formula; symmetry; system; lab value; functional; result
KPt4SiAs2; P4/mmm; spin polarisation off; -; DFT (r2SCAN); "calculated density 10.41 g/cc; cohesive energy Ec 4.85 eV/atom; electronic DOS g(EF) 0.39 per eV per atom"
Y4N2S3; C2/m; -; -; DFT (PBE); "calculated density 4.15 g/cc; formation energy ΔEcp relative to the most competing phases -25 meV per atom; cohesive energy Ec 6.02 eV/atom"
α-PbO2-type GeO2; -; -; "GeO2 (rutile structure, P42/mnm): density 6.279 g/cm³ (298 K); GeO2 (tetragonal, P42/mnm): cohesive energy 4.9919 eV per atom (0 K)"; DFT (r2SCAN); "calculated density 6.35 g/cc; formation energy ΔEcp relative to the most competing phases 36 meV per atom; cohesive energy Ec 4.97 eV/atom"
Ca2PdGe2; C2/m; -; -; DFT (r2SCAN); "calculated density 5.06 g/cc; formation energy ΔEcp relative to the most competing phases 2 meV per atom; cohesive energy Ec 4.00 eV/atom; electronic DOS g(EF) 0.35 per eV per atom"
PbPtSe; Pca21; -; -; r²SCAN+rVV10; "calculated density 12.20 g/cc; formation energy ΔEcp relative to the most competing phases 11 meV per atom; cohesive energy Ec 4.42 eV/atom; electronic DOS g(EF) 0.10 per eV per atom"
Ag2CdSiPo4; I-4; -; -; r²SCAN+rVV10; "calculated density 7.24 g/cc; formation energy ΔEcp relative to the most competing phases 114 meV per atom; cohesive energy Ec 2.75 eV/atom"
LiScS2; P2/m; -; -; DFT (r2SCAN); "calculated density 2.70 g/cc; formation energy ΔEcp relative to the most competing phases 15 meV per atom; cohesive energy Ec 4.89 eV/atom"
Fe2VO4F2; P4_2/mnm; -; -; r²SCAN+U; "calculated density 4.63 g/cc; formation energy ΔEcp relative to the most competing phases 67 meV per atom"
K3CoO2(O2); Pmmm; -; -; r²SCAN+U; "calculated density 2.48 g/cc; formation energy ΔEcp relative to the most competing phases 226 meV per atom"
Mn2Ni2BiAs; I-42d; -; -; DFT (r2SCAN); "calculated density 8.52 g/cc; formation energy ΔEcp relative to the most competing phases 79 meV per atom; cohesive energy Ec 3.71 eV/atom; electronic DOS g(EF) 0.32 per eV per atom"
Li5NiO4; Aea2; -; -; DFT (r2SCAN); "calculated density 2.79 g/cc; formation energy ΔEcp relative to the most competing phases 57 meV per atom; cohesive energy Ec 4.15 eV/atom"
La2MnCrO6; P-1; -; -; DFT (r2SCAN); "calculated density 6.68 g/cc; formation energy ΔEcp relative to the most competing phases 22 meV per atom; cohesive energy Ec 6.24 eV/atom"
KMnCl4; R-3; -; -; DFT (r2SCAN); "calculated density 2.44 g/cc; formation energy ΔEcp relative to the most competing phases 29 meV per atom; cohesive energy Ec 3.21 eV/atom"
HfTi3; Pm-3m; -; -; DFT (PBE); "calculated density 7.15 g/cc; formation energy ΔEcp relative to the most competing phases 85 meV per atom; cohesive energy Ec 5.48 eV/atom; electronic DOS g(EF) 1.75 per eV per atom"
CsScSiO4; F-43m; -; -; DFT (r2SCAN); "calculated density 3.19 g/cc; formation energy ΔEcp relative to the most competing phases 57 meV per atom; cohesive energy Ec 6.04 eV/atom"
Mg5Mn2O8; Immm; -; -; DFT (r2SCAN); "calculated density 3.98 g/cc; formation energy ΔEcp relative to the most competing phases 29 meV per atom; cohesive energy Ec 5.18 eV/atom"
LiSrI3; P3m1; -; -; r²SCAN+rVV10; "calculated density 3.92 g/cc; formation energy ΔEcp relative to the most competing phases 47 meV per atom; cohesive energy Ec 3.25 eV/atom"
Lu2Co5B4; Fmmm; -; -; DFT (r2SCAN); "calculated density 9.61 g/cc; formation energy ΔEcp relative to the most competing phases 15 meV per atom; cohesive energy Ec 5.66 eV/atom; electronic DOS g(EF) 0.36 per eV per atom"
BaPdF4; I4/mcm; -; density 5.16 g/cm³ (KBrF4 type, X-ray); DFT (r2SCAN); "calculated density 5.11 g/cc; formation energy ΔEcp relative to the most competing phases -9 meV per atom; cohesive energy Ec 4.43 eV/atom"
Si; C2/m; -; Si (phase not stated): density 2.33 g/cm³ (p+ diffused layer); DFT (r2SCAN); "calculated density 2.17 g/cc; formation energy ΔEcp relative to the most competing phases 99 meV per atom"
Lu2Co9Ge8; P6/mmm; -; -; DFT (r2SCAN); "calculated density 9.62 g/cc; formation energy ΔEcp relative to the most competing phases 30 meV per atom; cohesive energy Ec 4.60 eV/atom; electronic DOS g(EF) 0.28 per eV per atom"
Zn3Ni4O8; R-3m; -; -; r²SCAN+U; "calculated density 6.31 g/cc; formation energy ΔEcp relative to the most competing phases 51 meV per atom"
AlSCl; P3m1; -; AlSCl (orthorhombic): density 1.87 g/cm³; rev-vdW-DF2; "calculated density 2.24 g/cc; formation energy ΔEcp relative to the most competing phases 24 meV per atom"
ZrMoBe4; F-43m; -; -; DFT (r2SCAN); "calculated density 5.25 g/cc; formation energy ΔEcp relative to the most competing phases 98 meV per atom; cohesive energy Ec 4.59 eV/atom; electronic DOS g(EF) 0.47 per eV per atom"